heavily In-doped 4H-SiC (P6_3mc) with 2.08% substitution on the C sublattice (1.0×10²¹ cm⁻³), r2SCAN cell dimensions of the dopant-free crystal, periodic neutral dopants, h site 4-fold coordinated by Si, local point group 3m, spin-orbit effects excluded by HSE06 on r²SCAN geometries (remark: not checked against measurements; another form is close in energy, and other methods may prefer it) => theoretical mean energy of the lowest minority-spin In p level in the gap (above the valence band edge) 1.40 eV, theoretical bottom of the lowest minority-spin In p level in the gap (above the valence band edge) 1.36 eV, theoretical top of the lowest minority-spin In p level in the gap (above the valence band edge) 1.41 eV, filling of the lowest minority-spin In p level in the gap 100 %, share on In of the lowest minority-spin In p level in the gap 31 %